First-principles data

compound  system  method  remark  result
clean NiSi(010) slab (Miller indices referred to the Pnma cell with b shortest)  surface Si atom (bonded to 4 Ni, and to Cl and Nb of the adsorbate; 0.2 Å above the adsorbate-free surface's top heavy atom) beside reacted NbCl5 (split into Cl3Nb (on Ni and Si), Cl (on Si) and Cl (on Ni and Si)), surface coverage 0.89 nm⁻²  r²SCAN on r²SCAN+rVV10 geometries  the thin slab distorts; the surface is metastable, as it has a lower form; other products may be lower  Bader charge on Si in the ground state 0.56 e; Si Bader charge (core-hole state, incl. hole charge) -0.08 e
bare β-Si3N4 (0001) surface  surface Si atom (bonded to 3 N, and to F of the adsorbate; 0.3 Å below the adsorbate-free surface's top heavy atom) beside intact adsorbed CHF3, surface coverage 0.67 nm⁻²  r²SCAN on r²SCAN+rVV10 geometries  the surface is metastable, as it has a lower form; at best metastable, as a reacted form is lower  Bader charge on Si in the ground state 3.06 e; Si Bader charge (core-hole state, incl. hole charge) 3.00 e
pristine Si0.5Ge0.5(100) with buckled dimers in a p(2×2) arrangement  surface Si atom (bonded to 2 Si and Ge, and to N of the adsorbate; 0.7 Å below the adsorbate-free surface's top heavy atom) beside intact adsorbed NH3, surface coverage 0.82 nm⁻²  r²SCAN on r²SCAN+rVV10 geometries  one random arrangement of the alloy  Bader charge on Si in the ground state 0.23 e; Si Bader charge (core-hole state, incl. hole charge) -0.47 e
4H-SiC  As replacing Si adjacent to Al replacing Si, 4H polytype, charge state 0, first Si site: 4 C neighbours at 1.89–1.90 Å, second Si site: 4 C neighbours at 1.88–1.89 Å  DFT (r2SCAN)  -  net Bader charge of one silicon atom located 3.9 Å from the centre of the defect 2.75 e; average net Bader charge of 2 silicon atoms at a distance of 4.1 Å from the defect centre 2.73 e; average net Bader charge of 2 silicon atoms at a distance of 4.4 Å from the defect centre 2.75 e; net Bader charge of one carbon atom located 4.5 Å from the centre of the defect -2.73 e
Si(111), with one CH3 on each top Si atom  surface Si atom (bonded to C and 2 Si, and to O of the adsorbate; 1.8 Å below the adsorbate-free surface's top heavy atom; one of 2 alike) beside reacted RuO4 (split into HORu (with H from the slab, on C) and 3 × O (on Si)), coverage 0.87 per nm²  r²SCAN on r²SCAN+rVV10 geometries  other products may be lower  Bader charge on Si in the ground state 1.45 e; Si Bader charge (core-hole state, incl. hole charge) 0.43 e; spread of the Si 2p3/2 initial-state shifts across like atoms (highest minus lowest) 0.05 eV